formula	space group	system	method	remark	result
ZnAuAgGeSe₄	I-4, #82	-	PBEsol	doubtful: the cell and its end members may not have kept one structure	ΔH_mix relative to Ag₂ZnGeSe₄ (I-4) and Au₂ZnGeSe₄ (I-4) 0.351 meV atom⁻¹
GaIn₄As₃Sb₂	R3m, #160	under 1.5 GPa pressure	HSE12s	-	computed band gap 0.0 eV
HgCdMgS₃	Imm2, #44	-	PET-MAD-S 1.6 (machine-learned potential)	-	ΔEf -0.9 eV atom⁻¹
L12 HfPt3	Pm-3m	-0.75% biaxial strain in the (001) plane	LDA	without LO-TO splitting	top zone-centre optical mode 179 cm^-1
Fr₂PIBr₄	I4mm, #107	-	r2SCAN	-	softest optical mode frequency at q = 0 (negative if unstable) 27.44 cm^-1; average high-frequency dielectric constant 3.364; static refractive index n(0) averaged over directions 1.834; birefringence Δn (ne − no) -0.142
Cd₂La₄SrBaO₁₀	I422, #97	-	HISS	-	computed minimum direct energy gap 5.121 eV
Ga₃ZnSc₃Ge₂	P-62m, #189	-	rSCAN	-	DOS near EF (about ±0.2 eV) 0.403 states/eV per atom
LaNi2Ga	P63/mmc	-	PBEsol	-	DOS near EF (about ±0.2 eV) 0.740 states/eV per atom; G_Hill 38.05 GPa; modulus of elasticity (Hill average) 100.4 GPa; C11 177.8 GPa; C12 74.16 GPa; C13 54.34 GPa
Ba3MgO	Pm-3m	-	r2SCAN	-	DOS near EF (about ±0.2 eV) 0.898 states/eV per atom; G_Hill 12.42 GPa; modulus of elasticity (Hill average) 32.56 GPa; C11 36.32 GPa; C12 24.96 GPa; C44 20.81 GPa
InZnTlI₂Br₄	C2, #5	-	TM	doubtful: the cell isn't fully relaxed	CBM effective mass 0.85 m_e
GaAl₂Mo₃Sb₃	Fmm2, #42	-	SG4	-	computed band gap 0.0 eV
Li₄K₄Se₃S	I4mm, #107	-	PBEsol	-	computed band gap 2.7 eV